Calculations on Ca<sub>3</sub>Ta<sub>2</sub>Nb<sub>4</sub>O<sub>12</sub> (Pmm2) (temperature: 300) with Boltzmann equation in the hybrid HSE06 yield an average lattice thermal conductivity at room temperature from the Boltzmann transport equation (HSE06) of 21.47 W m⁻¹ K⁻¹, a phonon thermal conductivity κ<sub>ph</sub> at room temperature in the direction of poorest heat conduction, calculated with HSE06 of 6.86 W m⁻¹ K⁻¹, a HSE06 anisotropy ratio (max/min) of the lattice thermal conductivity at room temperature of 4.4, a mean phonon Γ/ω (HSE06, 300 K) of 0.5 % and a relative coherence contribution to the lattice thermal conductivity at room temperature (BTE, HSE06) of 2.11 %.
With r2SCAN, we obtain for RhGe<sub>2</sub> (Fm-3m) a modulus of rigidity of 16 GPa and an elastic modulus of 45 GPa.
Calculations on Au5Zn4Al (P4/mmm) with r2SCAN yield a crystallographic density D<sub>x</sub> of 13.48 g/cm³, a cohesive energy of 2.90 eV/atom and an electronic DOS g(E<sub>F</sub>) of 0.23 per eV per atom.
Calculations on NaInSb<sub>4</sub> (Pnma) (temperature: 300) with r2SCAN yield a lattice contribution to the thermal conductivity at room temperature, maximized over direction (Boltzmann equation, r2SCAN functional) of 1.27 W m⁻¹ K⁻¹, an average lattice thermal conductivity κ<sub>L</sub> at room temperature without isotope scattering (Boltzmann transport equation, r2SCAN) of 0.62 W m⁻¹ K⁻¹, a four-phonon scattering rate of heat-carrying phonons normalized to their total rate at room temperature (Boltzmann equation, r2SCAN functional) of 25.5 %, a phonon mean-free-path at a normalised accumulated thermal conductivity of 0.5 at room temperature (Peierls–Boltzmann equation, r²SCAN) of 9.1 nm, a lattice thermal conductivity κ<sub>a</sub> at room temperature from r2SCAN BTE calculations of 0.30 W m⁻¹ K⁻¹ and a lattice thermal conductivity along the b axis at room temperature (BTE, r2SCAN) of 1.27 W m⁻¹ K⁻¹.
Calculations on SmHgW<sub>2</sub>O<sub>8</sub> (P-1) with r2SCAN+rVV10 yield a modulus of rigidity of 28 GPa and an elastic modulus of 72 GPa.
With r2SCAN, intrinsic part, bands filled at 300 K, we obtain for tantalum monocarbide (TaC) (P6<sub>3</sub>/mmc) a σ<sub>SH</sub> (r2SCAN) of -869 ħ/e S/cm and an unconventional spin Hall conductivity (r²SCAN, spin polarisation along the spin flow) of 42 ħ/e S/cm.
Calculations on CsRb<sub>5</sub>BaSi<sub>8</sub>O<sub>20</sub> (P1) with r2SCAN yield a total magnetic moment per atom of 0.00 μB per atom.
Calculations on ZnV<sub>2</sub>WO<sub>6</sub> (R3) with r2SCAN+U yield a V/N of 11.1 Å³ per atom.